When HfZr2Ga [P4/mmm] is calculated with r2SCAN meta-GGA, the Zr quadrupolar coupling magnitude is 6.63 MHz, the highest pure quadrupole resonance frequency of zirconium is 1.97 MHz, the electric field gradient V$_{zz}$ at Ga is -0.59 ×10²¹ V/m², the asymmetry parameter η of the Ga EFG tensor is 0.00, the Ga quadrupolar coupling magnitude is 2.45 MHz and the highest pure quadrupole resonance frequency of gallium is 1.23 MHz.